Computed values

According to CCSD(T)//ωB97X-D3(BJ), the TaCl⁺ + Br + 2e⁻ channel in electron ionization of gaseous TaClBr (remark: not checked against measurements; a ground state's spin is unsure) has a reaction threshold energy from thermochemistry at 0 K of 11.88 eV.
At the B2GP-PLYP-D3(BJ)//ωB97X-D3(BJ) level, the gas-phase dissociative electron attachment e⁻ + Co(O)H2 → CoH2 + O⁻ (remark: not checked against measurements; the double hybrid and the other functionals disagree; spin-contaminated; a species has a lower, rearranged form; the neutral has a lower form) shows a reaction threshold energy from thermochemistry at 0 K of 0.54 eV.
According to ωB97M-V//ωB97X-D3(BJ), the gas-phase dissociative ionization e⁻ + Ir(EtCp) → Ir + EtCp⁺ + 2 e⁻ (remark: not checked against measurements; includes a large, rough spin-orbit shift; a ground state's spin is unsure) has a reaction threshold energy from thermochemistry at 0 K of 10.83 eV.
According to r2SCAN-D4//ωB97X-D3(BJ), the gas-phase dissociative ionization e⁻ + Al(C5Me5)Me2 → Al(C5Me5)Me⁺ + CH3 + 2 e⁻ (remark: not checked against measurements) has a reaction threshold energy from thermochemistry at 0 K of 7.68 eV.
According to CCSD(T)//ωB97X-D3(BJ), the gas-phase EI fragmentation pathway MoFCl3 + e⁻ → MoCl3 + F⁺ + 2e⁻ (remark: not checked against measurements) has a reaction threshold energy from thermochemistry at 0 K of 21.91 eV.
At the r2SCAN-D4//ωB97X-D3(BJ) level, the SiH2Br⁺ + H + 2e⁻ channel in electron ionization of gaseous SiH3Br (remark: not checked against measurements) shows a reaction threshold energy from thermochemistry at 0 K of 11.60 eV.
At the r2SCAN-D4//ωB97X-D3(BJ) level, the gas-phase dissociative electron attachment e⁻ + AlH2(OiPr) → AlH2⁻ + OiPr (remark: not checked against measurements) shows a reaction threshold energy from thermochemistry at 0 K of 3.80 eV.
At the CCSD(T)//ωB97X-D3(BJ) level, the gas-phase dissociative electron attachment e⁻ + LaCl2(SMe) → LaCl2 + SMe⁻ (remark: not checked against measurements) shows a reaction threshold energy from thermochemistry at 0 K of 1.93 eV.
At the ωB97M-V//ωB97X-D3(BJ) level, the gas-phase dissociative ionization e⁻ + InF3(SMe2) → InF3⁺ + Me2S + 2 e⁻ (remark: not checked against measurements) shows a reaction threshold energy from thermochemistry at 0 K of 14.23 eV.
According to CCSD(T)//ωB97X-D3(BJ), the gas-phase dissociative ionization e⁻ + Se(OH)(OEt) → Se(OEt)⁺ + OH + 2 e⁻ (remark: not checked against measurements) has a reaction threshold energy from thermochemistry at 0 K of 11.48 eV.
At the ωB97M-V//ωB97X-D3(BJ) level, the gas-phase dissociative ionization e⁻ + YCl2(SMe) → YCl(SMe)⁺ + Cl + 2 e⁻ (remark: not checked against measurements) shows a reaction threshold energy from thermochemistry at 0 K of 11.54 eV.
According to r2SCAN-D4//ωB97X-D3(BJ), the gas-phase EI fragmentation pathway RuO2Cl2 + e⁻ → RuOCl2 + O⁺ + 2e⁻ (remark: not checked against measurements; a ground state's spin is unsure) has a reaction threshold energy from thermochemistry at 0 K of 17.93 eV.
At the CCSD(T)//ωB97X-D3(BJ) level, RuH2⁻ formation by electron attachment to gas-phase RuH3 with loss of a neutral hydrogen atom (remark: not checked against measurements) shows a reaction threshold energy from thermochemistry at 0 K of 1.50 eV.
According to B2GP-PLYP-D3(BJ)//ωB97X-D3(BJ), the gas-phase ion-pair formation e⁻ + ScCl2(NHMe) → ScCl(NHMe)⁺ + Cl⁻ + e⁻ (remark: not checked against measurements) has a reaction threshold energy from thermochemistry at 0 K of 8.08 eV.
At the ωB97M-V//ωB97X-D3(BJ) level, the gas-phase dissociative electron attachment e⁻ + OsS → Os⁻ + S (remark: not checked against measurements; includes a large, rough spin-orbit shift) shows a reaction threshold energy from thermochemistry at 0 K of 3.12 eV.
According to ωB97M-V//ωB97X-D3(BJ), the gas-phase dissociative electron attachment e⁻ + Ge(NMe2)2 → Ge(NMe2)⁻ + NMe2 (remark: not checked against measurements; a ground state's spin is unsure) has a reaction threshold energy from thermochemistry at 0 K of 2.61 eV.